Computed values

[DD-r2SCAN] α-quartz SiO2 (P3221), Os on Si's site, in its lowest form at each charge (remark: the spin is unsure; not checked against measurements): transition level above valence band (0/-1) = 5.93 eV, pressure coefficient of the transition level's height above the valence band (0/-1) = 48 meV/GPa, pressure coefficient of the transition level's depth below the conduction band (0/-1) = 81 meV/GPa
[DFT-r2SCAN] Si3N4 (trisilicon tetranitride) (P63/m, no. 176), β-Si3N4-type structure, in tension along [0001], other stresses relaxed: true tensile stress (at 26.9% tensile strain) = 55.8 GPa
[binary-encounter-Bethe (BEB) theory on Hartree-Fock orbitals with an ωB97M-V threshold] gaseous InMe2(iBu), name: isobutyldimethylindium (remark: not checked against measurements): electron-impact ionization rate coefficient (Maxwellian electrons, kT = 2 eV) = 5.7e-16 m³/s, electron-impact ionization rate coefficient (Maxwellian electrons, kT = 3 eV) = 4.3e-15 m³/s, electron-impact ionization rate coefficient (Maxwellian electrons, kT = 5 eV) = 2.7e-14 m³/s, electron-impact ionization rate coefficient (Maxwellian electrons, kT = 10 eV) = 1.4e-13 m³/s
[r2SCAN+rVV10] perovskite-phase SrTiO3 with Hf occupying 1 of the Ti sites in 4 formula units, (001) film clamped to the lattice of LaNiO3, space group P4 (remark: not checked against measurements; for one orientation of the dopants): largest displacement of O from its ideal site = 0.46 Å
[ωB97M-V//ωB97X-D3(BJ)] gas-phase dissociation nBuSH⁻ (in loosely held pieces) → nBu⁻ + SH, parent molecule: 1-butanethiol (remark: not checked against measurements; the ion is at best metastable): dissociation energy at 0 K = 2.58 eV
[LAK on r2SCAN geometries] low-density amorphous InGaZnO4 (5.24 g/cm³), O atom (of a hydroxyl; neighbours Ga at 2.02 Å (which has 5 O), In at 2.06 Å (5 O); H at 0.981 Å; 0.98 Å from the defect) at interstitial H (charge +1; as a hydroxyl; nearest metals Ga at 2.5 Å, Ga at 2.6 Å, Zn at 2.6 Å, In at 2.7 Å and Ga at 2.9 Å) (remark: such values missed their lab check; a learned potential made the glass; the sign means little, as η is near 1): quadrupole coupling C_Q of ¹⁷O = -5.46 MHz, field-gradient asymmetry η = 0.81
[CCSD(T)//ωB97X-D3(BJ)] gas-phase ligand-exchange reaction SiHCl3 + BCl3 → SiCl4 + BHCl2 (remark: not checked against measurements): reaction enthalpy at 298 K = -14.0 kJ/mol
[DFT-r2SCAN] 4H-carborundum (P63mc, no. 186), N_{C}-H_{i} complex, on the quasi-cubic site of C, net spin 0 μB at charge +2 and 1 μB at charge +1 (remark: a lower electronic state was found; it has rearranged away from the named sites; one charge is never the lowest (negative U); the pair isn't bound at some charges; one vibration describes it poorly; from an extrapolated curve; such values missed their lab check): Huang Rhys factor (charge +1, from the geometry of charge +2) = 21
[ωB97M-V//ωB97X-D3(BJ)] oxygen atom transfer between CuCl and N2O to give CuOCl and N2 in the gas phase (remark: this method missed its lab check on activation energies; spin-contaminated): activation enthalpy at 298 K (from separated reactants, singlet path) = 91.7 kJ/mol
[scalar-relativistic r2SCAN] Pd–Cd pair (neutral atoms, isolated), lowest electronic state found, relative to the separate atoms (remark: not checked against measurements): interaction energy (2.4 Å apart) = -1.178 eV
[r2SCAN+rVV10] polar orthorhombic Hf0.5Zr0.5O2 with Ge substituting for 6.25% of the cations, (001) film at -1% biaxial strain, one quasi-random Hf15Zr15Ge2O64 cell: effective coordination number of Ge = 5.7, mean bond length of Ge = 1.924 Å, effective coordination number of Hf = 6.6, mean bond length of Hf = 2.116 Å, effective coordination number of Zr = 6.6, mean bond length of Zr = 2.133 Å
[transition-state theory on optB88-vdW//r2SCAN+rVV10] clean copper (111) surface, tricarbonyl(2,3-dimethylbutadiene)ruthenium adsorbed on a full inhibitor layer of ethanol (bound by EtOH → C2H5O* + ½ H2; 4.7 per nm²), less one molecule per cell,, 1.48 nm² cell, gas at 10 Pa (remark: not checked against measurements; with estimated vibrations): log10 of the equilibrium fractional coverage by the intact molecule, ignoring reactions (250 °C) = -7.4
[a collision-limit estimate on CCSD(T)//PBE0-D3(BJ)] gas-phase reaction Si(iBu)F3 → SiF3 + iBu (remark: not checked against measurements): log10 of an upper bound on the high-pressure rate constant in s⁻¹ (200 °C) = -25.7, log10 of an upper bound on the high-pressure rate constant in s⁻¹ (300 °C) = -17.8, log10 of an upper bound on the high-pressure rate constant in s⁻¹ (400 °C) = -12.2
[HSE06 (partly with r2SCAN force constants) + T-matrix and Boltzmann transport] ZnO (zinc monoxide), Be_{Zn} defect, neutral, 1e20 defects/cm³, averaged over directions (remark: the same calculation in r2SCAN missed its lab check): lattice thermal conductivity at 300 K (free paths limited by boundaries to 20 nm) = 9.67 W/(m K), lattice thermal conductivity at 300 K (free paths limited by boundaries to 100 nm) = 18.6 W/(m K), lattice thermal conductivity at 300 K (free paths limited by boundaries to 1000 nm) = 31.7 W/(m K)
[DFT (LDA)] polar orthorhombic (Pca21) ZrO2 with N on 1.56% of the anion sites and F on 1.56% of the anion sites, stress-free, Zr32O62NF cell, single domain, axis 1 the long one and 3 along the polarization as counted from fluorite (remark: not checked against measurements): piezoelectric constant d33 = -3.0 pm/V, piezoelectric constant d31 = -0.7 pm/V, piezoelectric constant d32 = -2.8 pm/V, piezoelectric constant d15 = -2.0 pm/V, piezoelectric constant d24 = 8.7 pm/V, piezoelectric constant d33,f of a clamped film (along c) = -4.23 pm/V
[transition-state theory on r2SCAN-D4//PBE0-D3(BJ)] the gas-phase reaction Sn(tBu)Cl3 → SnHCl3 + Me2C=CH2 (remark: not checked against measurements): log10 of the high-pressure rate constant in s⁻¹ (200 °C) = -20.1, log10 of the high-pressure rate constant in s⁻¹ (300 °C) = -14.2, log10 of the high-pressure rate constant in s⁻¹ (400 °C) = -10.1
[scalar-relativistic r2SCAN] an isolated pair of neutral B and Si atoms, lowest electronic state found, the interaction energy over the bare nuclei's repulsion (remark: not checked against measurements): screening function (1.3 Å apart) = 0.00521, screening function (1.4 Å apart) = 0.00139, screening function (1.5 Å apart) = -0.00140, screening function (1.6 Å apart) = -0.00378
[RPBE + a Boltzmann size-effect model] Al1 Mg1 Si1 (Pnma, no. 62), averaged over orientations, single crystal with fully diffuse surfaces (remark: not checked against measurements; its bulk resistivity comes from a calculation that missed its lab check): square-wire resistivity at 295 K (5 nm wide) = 56.7 μΩ cm, square-wire resistivity at 295 K (10 nm wide) = 36.8 μΩ cm, square-wire resistivity at 295 K (20 nm wide) = 26.7 μΩ cm, square-wire resistivity at 295 K (50 nm wide) = 20.7 μΩ cm
[DFT-r2SCAN] Fe segregant at the coincidence interface between Cu(111) and β-Si3N4(0001), substituting on the most open Cu site, one solute atom per 0.50 nm², matched at 9:1 surface cells, rotated by 0°, Si3N4 strained by -0.3% and -0.3% (remark: not checked against measurements; an idealized interface, with no sites tried inside the Si3N4): segregation energy from a substitutional site in bulk Cu (negative if bound) = 0.06 eV
[harmonic transition-state theory on RPBE//rev-vdW-DF2] conversion of (acac)Al(N(CH3)2)2* to (acac)Al(N(CH3)2)* plus N(CH3)2* on Al3Sc(111) terminated by both Al and Sc atoms, acac: acetylacetonate: log10 of the backward rate constant in s⁻¹ (300 °C, per site at unit coverages) = 4.5, log10 of the reaction probability per collision from the gas (300 °C) = -15.5
[RPBE + Boltzmann transport with electron-phonon scattering] Pd2 Zr1 (I4/mmm, no. 139) (remark: the same calculation in r2SCAN missed its lab check on Hall coefficients for a constant mean free path; the lattice has imaginary phonons at 295 K in one or more functionals; so anisotropic that a polycrystal's value can lie far from the mean): ordinary weak-field Hall coefficient at 295 K (negative if electron-like) (field along a) = -2.47 ×10⁻¹⁰ m³/C, ordinary weak-field Hall coefficient at 295 K (negative if electron-like) (field along c) = 0.360 ×10⁻¹⁰ m³/C, ordinary weak-field Hall coefficient at 295 K (negative if electron-like) (averaged over directions) = -1.52 ×10⁻¹⁰ m³/C, phonon-limited Hall mobility at 295 K (from the means over directions) = 8.9 cm²/(V s)
[r2SCAN+rVV10] one W atom on free-standing monolayer 1T-SnS2 with two S vacancies, one in each face and as close as they can be, at the transition state for passing through: distance from the sheet's mid-plane = 1.04 Å, Bader charge of W = 1.02 e, Hirshfeld moment of W = 0.00 μB, net spin moment = 0 μB, shortest W-S distance = 2.14 Å, shortest W-Sn distance = 2.66 Å
[r2SCAN on r2SCAN+rVV10 geometries] hydroxylated monoclinic ZrO2(-111), with 4.5 bridging OH per nm², adsorbed product of the step O-H* + SiCl4 → O-SiCl3* + HCl, coverage 0.75 per nm² (remark: the product may have lower forms): shift of the vacuum level by the adsorbate (relative to the adsorbate-free surface) = 0.38 eV
[ωB97M-V/C-PCM//B3LYP-D4] aqueous cleavage of the Si-O bond of Si(OH)3-OH by HF2⁻ with NH4⁺, 3 further explicit waters, etchant at 1 mol/L, its parts already together, associative path (remark: this method missed its lab check; in ωB97M-V/SMD it lies below a neighboring minimum, so is no barrier from that side): Gibbs energy of the second transition state relative to the separated reactants (H transfer, 25 °C) = 38.6 kJ/mol
[r2SCAN+rVV10] free-standing (-111) slab of monoclinic (P21/c) HfO2 with 5 cation layers, 2×1 cell, bare (remark: not checked against measurements; the k-mesh can miss a band edge): ionisation energy (mean of both faces) = 6.85 eV, electron affinity (mean of both faces) = 2.62 eV, theoretical band gap (counting any surface states) = 4.22 eV
[PBEsol ΔSCF on HSE06 geometries] Al2O3/In0.5Ga0.5As(110), As atom (bonded to 1 H at 1.52 Å, 2 Ga at 2.48 to 2.56 Å and 1 In at 2.67 Å; 1.1 Å into the In0.5Ga0.5As from the interface) in a stack (remark: atoms' shifts narrowly missed their lab check; one small model of the interface; the alloy is an ordered stand-in): core-level As 3d binding-energy shift (relative to the mean line inside the In0.5Ga0.5As) = 0.48 eV, initial-state part of the As 3d shift (relative to the mean line inside the In0.5Ga0.5As) = 0.16 eV, final-state (screening) part of the As 3d shift (relative to the mean line inside the In0.5Ga0.5As) = 0.32 eV
[ωB97X-D3(BJ)] gaseous GeH3Cl⁻, doublet, anion of: chlorogermane: Hirshfeld charge on the Ge atom = -0.05 e, least positive Hirshfeld charge on one H atom = -0.15 e, most positive Hirshfeld charge on one H atom = -0.12 e, Hirshfeld charge on the Cl atom = -0.56 e, Hirshfeld spin population on the Ge atom = 0.61, lowest Hirshfeld spin population on one H atom = 0.03
[HSE06-D3(BJ)//r2SCAN+rVV10] (10-14) facet of NiCl2, reaction Ni(HCOO)* + Cl* + HCOOH(g) → Ni(HCOO)2* + HCl(g) at a top Ni atom (originally bonded to 5 Cl), 1.44 nm² cell (remark: not checked against measurements): reaction energy of the ligand's uptake = 0.46 eV
[rev-vdW-DF2] bare Ru(0001) substrate, ordered monolayer of the alcohol C4H10O (R-OH → RO* + ½ H2, R = butyl), 3.97 molecules per nm², 1 per cell (remark: this kind of calculation missed its lab check): monolayer thickness (from the uncoated surface's top atom to the molecules', not counting H) = 5.6 Å
[r2SCAN-D4//ωB97X-D3(BJ)] the gas-phase dissociative electron attachment e⁻ + CrH → Cr⁻ + H (remark: not checked against measurements): thermochemical threshold energy at 0 K = 1.82 eV
[DLPNO-CCSD(T)/CBS//B3LYP-D4 plus ωB97M-V/SMD solvation] hydrolysis of the Si–C bond of SiF3-CH3 (a low-k organosilicate cluster model) in aqueous solution, 2 further explicit waters, in pure water, an alternative to the lowest path found, associative path (remark: this method missed its lab check): Gibbs energy barrier at 25 °C (largest rise from the reactants or any minimum reached first) = 177.3 kJ/mol
[HSE06-D3(BJ)//r2SCAN+rVV10 with a ωB97M-V cluster correction] Si(110), with one H on each top Si atom, etch step (*Si)(*SiH)2SiH + MeOH(g) → (*Si)(*SiH)2Si(OCH3) + H2(g) (MeOH replacing H), 1.25 nm² cell (remark: not checked against measurements): adsorption energy before reaction (negative if bound) = -0.22 eV, reaction energy (from the separated reactants to the separated products) = -0.66 eV, reaction energy (from the separated reactants to the adsorbed products, before desorption) = -0.71 eV, desorption energy of the gaseous product = 0.05 eV